Calculated properties

According to M06-HF, cubic Li3TeF (Pm-3m, No. 221) has a theoretical energy band gap of 8.74 eV.
According to HSE06, the (11-20) surface of trigonal MgCdSSe (P3m1, No. 156) (10.4 Å film) has a theoretical energy band gap of 3.16 eV.
According to r²SCAN, monoclinic Mg3YLu3Co2 (Pm, No. 6) has a theoretical energy band gap of 0.00 eV.
Experimentally, bulk Ag2SnSe3 (phase not stated) has a band gap of 0.81 eV (293 K, photoelectric gap, photoconductivity). At the N12-SX level, the (010) surface of orthorhombic Ag2SnSe3 (Fdd2, No. 43) (19.2 Å film) shows a theoretical energy band gap of 0.95 eV.